Simulation summary

With HSE06, we obtain for tetragonal Ag$_2$Si$_2$U (space group I4/mmm, No. 139) a density of states N(E) averaged over approximately E$_F$ ± 0.2 eV of 0.244 states/eV per atom, a spin polarization ratio near the Fermi energy of 26.06 % and a largest on-site spin moment of 2.656 μ_B. Calculations on PtAu2AgIn2 (space group R3m) with HSEsol yield a density of states N(E) averaged over approximately E$_F$ ± 0.2 eV of 0.335 states/eV per atom.